PBEsol run on Y4Ni2SiGe3 [Cm, no. 8] finished: average distance from Si to its 2 nearest neighbors = 2.461 angstrom, average distance from Ge to its 2 nearest neighbors = 2.429 angstrom
r2SCAN run on ordered LaSi0.5Ge0.5 [P21/m, no. 11] finished: average distance from Si to its 2 nearest neighbors = 2.611 angstrom
r2SCAN run on Rb2K2Cd2SnSi [Amm2, no. 38] finished: average distance from Si to its 2 nearest neighbors = 2.554 angstrom